Simulation summary

We ran DFT (r2SCAN) on MgZrN2 (space group R-3m) (+2% biaxial strain in the (0001) plane, other dimensions held) and found that its mean distance to the nearest neighbour is 2.266 Å, its shortest distance from Mg to its first shell of neighbours is 2.324 Å and its longest distance from Mg to its first shell of neighbours is 2.324 Å.
When 1T-VSe2 (+1.5% shear strain between [1-100] and [11-20]) is calculated with r2SCAN+D3(BJ), the mean distance to the nearest neighbour is 2.480 Å, the shortest distance from V to its first shell of neighbours is 2.480 Å and the longest distance from V to its first shell of neighbours is 2.500 Å.
We ran DFT (r2SCAN) on Be4ZrTi (space group Immm) (+1% biaxial strain in the (001) plane, other dimensions held) and found that its mean distance to the nearest neighbour is 2.317 Å, its shortest distance from Ti to its first shell of neighbours is 2.594 Å and its longest distance from Ti to its first shell of neighbours is 3.097 Å.
We ran DFT (r2SCAN) on HfSb2 (space group P4/nmm) (+6.75% shear strain between [110] and [001]) and found that its mean distance to the nearest neighbour is 2.961 Å, its shortest distance from Hf to its first shell of neighbours is 3.002 Å and its longest distance from Hf to its first shell of neighbours is 3.149 Å.
We ran hybrid DFT (HSE06) on ordered SrGe0.5Si0.5N2 (space group I-4) (on the lattice of Ca2GeSiN4) and found that its mean distance to the nearest neighbour is 1.922 Å and its mean distance from the Sr site to its 4 nearest neighbours is 2.482 Å.
We ran hybrid DFT (HSE06) on Rb2TaSI5 (space group I4mm) (on the lattice of Rb2TaSBr5) and found that its mean distance to the nearest neighbour is 2.864 Å and its mean distance from the I site to its first shell of neighbours is 2.789 Å.
When Mg4ZnO5 (space group R-3m) (+1.6% biaxial strain in the (0001) plane, other dimensions held) is calculated with DFT (r2SCAN), the mean distance to the nearest neighbour is 2.123 Å, the shortest distance from Mg to its first shell of neighbours is 2.111 Å and the longest distance from Mg to its first shell of neighbours is 2.127 Å.
We ran DFT (r2SCAN) on MoPt2 (space group Immm) (-1.5% uniaxial strain along [100], other dimensions held) and found that its mean distance to the nearest neighbour is 2.715 Å, its shortest distance from Mo to its first shell of neighbours is 2.718 Å and its longest distance from Mo to its first shell of neighbours is 2.796 Å.
We ran hybrid DFT (HSE06) on ordered Cs0.25Rb0.5K0.25H (space group P4/mmm) (-4.5% biaxial strain in the (001) plane, other dimensions held) and found that its mean distance to the nearest neighbour is 2.899 Å, its shortest distance from H to its first shell of neighbours is 2.899 Å and its longest distance from H to its first shell of neighbours is 3.032 Å.
When La2NiSb (space group Amm2) (on the lattice of Sc2NiSb) is calculated with DFT (r2SCAN), the mean distance to the nearest neighbour is 2.576 Å and the mean distance from the La site to its first shell of neighbours is 2.950 Å.
When CaIn2O4 (space group Fd-3m) (-3.6% biaxial strain in the (001) plane, other dimensions held) is calculated with hybrid DFT (HSE06), the mean distance to the nearest neighbour is 2.148 Å, the shortest distance from Ca to its first shell of neighbours is 2.166 Å and the longest distance from Ca to its first shell of neighbours is 2.166 Å.
We ran hybrid DFT (HSE06) on Sr3PtO4 (space group I4/mmm) and found that its mean distance to the nearest neighbour is 2.239 Å, its lattice constant a is 6.139 Å, its lattice constant c is 6.698 Å and its mean distance from the Sr site to its first shell of neighbours is 2.660 Å.
When A15 V3Ga (+5.4% shear strain between [110] and [001]) is calculated with DFT (r2SCAN), the mean distance to the nearest neighbour is 2.445 Å, the shortest distance from V to its first shell of neighbours is 2.374 Å and the longest distance from V to its first shell of neighbours is 3.066 Å.
We ran DFT (r2SCAN) on Pd3Zn (space group P-6m2) (on the lattice of Cu3Zn) and found that its mean distance to the nearest neighbour is 2.488 Å and its mean distance from the Pd site to its 12 nearest neighbours is 2.584 Å.
We ran DFT (r2SCAN) on wurtzite ZnSe (space group P63mc) (+5.4% shear strain between [11-20] and [1-100]) and found that its mean distance to the nearest neighbour is 2.439 Å, its shortest distance from Se to its first shell of neighbours is 2.439 Å and its longest distance from Se to its first shell of neighbours is 2.471 Å.
When MgZn2SeTe2 (space group Imm2) (+6.75% shear strain between [100] and [010]) is calculated with DFT (r2SCAN), the mean distance to the nearest neighbour is 2.547 Å, the shortest distance from Zn to its first shell of neighbours is 2.473 Å and the longest distance from Zn to its first shell of neighbours is 2.652 Å.